DFT results

compound & space group & system & method & remark & conduction-band effective mass [m_0] \\
\hline
SrCdSbH & P3m1 & - & HSE & - & 0.24 \\
cesium sodium lithium fluoride Cs$_2$NaLi$_3$F$_6$ & No. 5 & - & HSE & - & 0.53 \\
half-Heusler TiCoAs & No. 216 & - & OFR2 & - & 2.71 \\
barium strontium antimonide BaSr$_2$Sb$_2$ & No. 164 & - & mTASK & - & 0.40 \\
beryllium cadmium zinc selenide Be$_3$CdZn$_3$Se$_7$ & No. 160 & - & r²SCAN & - & 0.20 \\
PbZn4Te2Se3 & Cm & - & r²SCAN & - & 0.82 \\
cesium scandium bismuth hydride CsScBiH & No. 156 & - & GGA-PBEsol & doubtful & 3.51 \\
cadmium zinc sulfide CdZn$_2$S$_3$ & No. 119 & +1.5% (001) biaxial strain & GGA-PBEsol & - & 0.15 \\